{"formula": "Ag3Cu2", "sg": "P4mm", "xc": "DFT-PBEsol", "remark": "without LO-TO splitting", "highest-frequency Γ mode without LO–TO splitting [cm-1]": 228}
{"formula": "Pd3Sb2", "sg": "Ibam", "case": "(010) surface plane, 16.3 Å film", "xc": "DFT (r2SCAN)", "electronic DOS in a window of about ±0.2 eV centered on the Fermi energy [states/eV per atom]": 0.391}
{"formula": "Fe4Ni5", "sg": "I4/mmm", "case": "(100) surface, 3.8 Å film", "xc": "MACE-MPA-0 (machine-learned potential)", "surface energy [J m-2]": 2.38}
{"formula": "Au4GeP10", "sg": "R3m", "case": "neutral P-on-Au antisite (4-fold site), 30-atom cell, from the pure elements", "xc": "TM", "remark": "doubtful: it includes the strain energy of another functional's geometry", "energy of formation [eV]": 2.86}
{"formula": "Sr2Sn3O8", "sg": "C2/m", "case": "(110) surface plane, 11.1 Å film", "xc": "SevenNet-l3i5 (machine-learned potential)", "surface energy [J m-2]": 0.91}
{"formula": "Sc3GaO", "sg": "P6_3/mmc", "case": "(10-10) surface plane, 5.3 Å film", "xc": "HSEsol", "remark": "doubtful", "electronic DOS in a window of about ±0.2 eV centered on the Fermi energy [states/eV per atom]": 0.371}
{"formula": "Sc3Zn2In", "sg": "P4/mmm", "case": "Ti_Sc (8-fold site), 1 in 12", "xc": "DFT-PBEsol", "substitution energy E_sub [eV]": 0.53}
{"formula": "HfZr2NbZn8", "sg": "Cm", "xc": "r2SCAN+rVV10", "electronic DOS in a window of about ±0.4 eV centered on the Fermi energy [states/eV per atom]": 0.856}
{"formula": "Ta2Cr3Mn", "sg": "Cmmm", "xc": "DFT (r2SCAN)", "ρ [g/cm3]": 11.79, "mean nearest-neighbour distance [Å]": 2.523, "unit cell dimension a [Å]": 4.253, "lattice constant b [Å]": 12.62, "lattice parameter c [Å]": 3.007, "average distance from Cr to its 8 nearest neighbors [Å]": 2.596}
{"formula": "RbC2N2I3", "sg": "Pmmn", "case": "neutral N vacancy, 32-atom cell", "xc": "PBE0", "remark": "doubtful", "computed width of the largest electronic gap close to EF [eV]": 2.396}
{"formula": "BC8 elemental silicon", "case": "Na_Si, 1 in 64", "xc": "DFT (r2SCAN)", "unit cell dimension a [Å]": 6.659, "avg. dopant–NN distance (4 neighbors) [Å]": 2.762, "volume change per atom [%]": 0.527}
{"formula": "SnGe7Se8", "sg": "Cm", "xc": "GW (G₀W₀@HSE06)", "computed energy gap [eV]": 1.33}
{"formula": "Mg4CuGa", "sg": "C2/c", "case": "(001) surface plane, 9.5 Å film", "xc": "DFT (r2SCAN)", "work function Φ [eV]": 3.68}
{"formula": "Nb2VSe4", "sg": "C2/m", "xc": "DFT (r2SCAN)", "remark": "not the ground state", "computed energy gap [eV]": 0.00}
{"formula": "Sn4Ge11Si", "sg": "P3m1", "xc": "DFT (LDA)", "electronic DOS in a window of about ±0.4 eV centered on the Fermi energy [states/eV per atom]": 0.166}
{"formula": "ilmenite LN", "case": "Ir_Nb, 1 in 8", "xc": "DFT (LDA)", "remark": "doubtful: it includes the strain energy of another functional's geometry", "substitution energy E_sub [eV]": 8.33}
{"formula": "SrFeCr2O8", "sg": "P-3m1", "xc": "PBEsol+DMFT", "largest persistent d-electron local moment in the paramagnet [μ_B]": 4.576, "instantaneous d-shell moment (maximum over sites) [μ_B]": 4.625}
{"formula": "Fe7Ga3", "sg": "C2/m", "case": "(100) surface plane, 12.7 Å film", "xc": "hybrid DFT (HSE06)", "computed energy gap [eV]": 0.00}
{"formula": "Y3Si4", "sg": "Cmcm", "xc": "DFT (r2SCAN)", "B0 [GPa]": 79}
{"formula": "Sr6Rh2Ag", "sg": "P-31m", "case": "(11-20) surface plane, 7.4 Å film", "xc": "DFT-PBEsol", "remark": "doubtful", "electronic DOS in a window of about ±0.2 eV centered on the Fermi energy [states/eV per atom]": 0.644}
{"formula": "magnesium selenate", "sg": "I-4", "case": "(100) surface plane, 5.4 Å film", "xc": "DFT (r2SCAN)", "surface energy [J m-2]": 0.43}
{"formula": "La4Zn3Si5", "sg": "P-6m2", "case": "Al_Zn (site 2 of 2), 1 in 9", "xc": "DFT (r2SCAN)", "unit cell dimension a [Å]": 4.192, "lattice parameter c [Å]": 17.59, "avg. dopant–NN distance (3 neighbors) [Å]": 2.450, "volume change per atom [%]": 0.213}
{"formula": "Ba2ZnO3", "sg": "C2/c", "case": "Cs_Ba (site 1 of 2), 1 in 8", "xc": "hybrid DFT (HSE06)", "remark": "doubtful: it includes the strain energy of another functional's geometry", "substitution energy E_sub [eV]": 4.95}
{"formula": "AuBiOSe", "sg": "P2_1", "xc": "DFT-PBEsol", "unit cell dimension a [Å]": 5.625, "lattice constant b [Å]": 5.702, "lattice parameter c [Å]": 10.38}
{"formula": "Sc2AsTe", "sg": "R-3m", "xc": "MS-B86bl", "electronic DOS in a window of about ±0.2 eV centered on the Fermi energy [states/eV per atom]": 0.440, "Fermi velocity averaged over the Fermi surface [10⁵ m/s]": 4.944}
{"formula": "CdHgAsBr", "sg": "Pmma", "xc": "HSE06+D3", "computed energy gap [eV]": 1.86}
{"formula": "Pt2CoNi4Al7", "sg": "Pm", "xc": "DFT-PBEsol", "electronic DOS in a window of about ±0.4 eV centered on the Fermi energy [states/eV per atom]": 0.451, "spin polarization near EF [%]": -2.46, "maximum local spin moment [μ_B]": 0.384, "Pt2Ni5Al7–Pt2Co5Al7 mixing energy (P2/m endmembers as reference) [meV atom⁻¹]": 3.887}
{"formula": "In7As4Sb3", "sg": "R3", "xc": "PET-OMat-S (machine-learned potential)", "modulus of rigidity (Hill average) [GPa]": 21.73, "Hill-averaged Young's modulus [GPa]": 55.71, "elastic tensor component C11 [GPa]": 76.57, "elastic tensor component C12 [GPa]": 27.98, "elastic tensor component C13 [GPa]": 23.00, "elastic tensor component C33 [GPa]": 82.23}
{"formula": "CsCl-type LaAg", "sg": "Pm-3m", "case": "(110) surface, 15.9 Å film", "xc": "hybrid DFT (HSE06)", "remark": "doubtful: it includes the strain energy of another functional's geometry", "surface energy [J m-2]": 0.78}
{"formula": "La3Ag2", "sg": "Fmmm", "xc": "DFT (r2SCAN)", "Debye temperature ΘD from the average sound velocity [K]": 170.5}
{"formula": "V4SiSe8", "sg": "F-43m", "case": "(001) surface plane, 14.9 Å film", "xc": "DFT (r2SCAN)", "net magnetization [μB/atom]": 0.52}
{"formula": "Sb6SeTe8", "case": "sheet", "xc": "DFT (LDA)", "valence band maximum below the vacuum level [eV]": 5.25}